First-principles data

3C-gallium(III) phosphide, Si replacing P (SiP), ground-state structure at each charge state q
functional: DD-r2SCAN
remark: not checked against measurements
lowest principal elastic dipole moment at charge 0 (positive sign: defect expands the lattice): -1.8 eV
median of the three elastic dipole tensor eigenvalues for the defect with charge 0 (positive when the crystal tends to expand): 4.5 eV
largest principal value of the elastic dipole tensor in charge state 0 (positive for lattice expansion): 4.5 eV

V_O near the a-La2O3/a-HfO2 interface, 4.5 Å deep in the a-La2O3 layer measured from interface 2, bonded to 4 La
functional: TASK
remark: one site in one model; not converged with the cell's size; a lower structure may be missing; the same calculation in HSE06 missed its lab check
ε(+2/+1) − E_VBM, a-La2O3: 2.73 eV

a-InGaZnO (In:Ga:Zn = 2:1:3), O atom (bonded to 1 In, 1 Ga and 1 Zn; 3.88 Å from the defect) at an O vacancy holding one H (charge +1; as H on metal; the missing O was bonded to 1 In and 2 Zn; nearest metals Zn at 1.8 Å, In at 2.0 Å, Zn at 2.6 Å, Zn at 3.4 Å and Zn at 3.4 Å)
functional: LAK on r2SCAN geometries
remark: such values missed their lab check; a learned potential made the glass
¹⁷O quadrupolar coupling constant C_Q: 4.64 MHz

wurtzite gallium(III) nitride (space group P63mc, No. 186), pair made of As replacing N and Be replacing Ga (AsN–BeGa), charge 0, spin 1/2, about Cs symmetry, nucleus: Ga with 3 N at 1.92 to 1.94 Å and 1 As at 2.30 Å, 2.3 Å from the atom with the most spin, mean of 2 alike
functional: r2SCAN on HSE06 geometries
remark: the isotropic part lacks core polarization; in a test radical the isotropic part was over 25% off the all-electron value
isotropic hf interaction constant a of ⁶⁹Ga: -34.8 MHz
⁶⁹Ga anisotropic hyperfine parameter b (A∥ = a + 2b): 4.99 MHz

HfO2 (space group Pca21), La on Hf's site, net spin 1 μB at charge 0 and 0 μB at charge -1
functional: r2SCAN
remark: the same atoms are lower as another defect; from an extrapolated curve; such barriers missed their lab check, and real ones can be far lower
ΔEb for electron capture, q = 0 (classical, from potential energy curves along the configuration coordinate): 1.82 eV
height of the crossing point above the initial-state minimum in the configuration coordinate diagram, hole capture at q = -1: 0.11 eV
hole capture barrier from Marcus theory (initial charge state -1): 0.15 eV

interstitial O in amorphous InGaZnO4 of low density (5.53 g/cm³), at a site where it rests at charge 0 as a peroxide ion, with O bonded to Zn at 1.96 Å, In at 2.13 Å, and O bonded to In at 2.18 Å, In at 2.24 Å, In at 2.33 Å, Fermi level at the conduction band minimum, against ½O2
functional: HSE06 (relaxed in HSE06)
remark: a learned potential made the glass; not checked against measurements, and a related check on crystals missed; one site in one model; includes a lasting rearrangement of the glass
defect formation energy E^f[X^q] for q = -1: 0.00 eV
defect formation energy E^f[X^q] for q = -2: -1.39 eV

Ta diffusing along the (11-22)[1-100] STGB of hcp Ru
functional: PBEsol
remark: the same calculation in r2SCAN missed its lab check
Q along [1-100] (formation + migration): 4.51 eV
Q along [11-2-3] (formation + migration): 3.91 eV
activation energy in the easiest direction minus the bulk value: -1.45 eV
activation energy in the easiest direction minus the bulk value, plus the segregation energy: -1.82 eV

zero-bias MIM junction of FE Hf0.5Zr0.5O2(001) (Pca2_1) with Mo(110) on both sides, 8 cation planes thick, ordered alloy, bcc Mo strained to fit the film, abrupt single-domain model, polarization counted from cubic fluorite, with Zr in place of all the outermost cations at its top interface, polarized away from the top interface
functional: PBEsol on r2SCAN+rVV10 geometries
remark: not checked against measurements
out-of-plane E-field in the film (negative if depolarizing): -1.6 MV/cm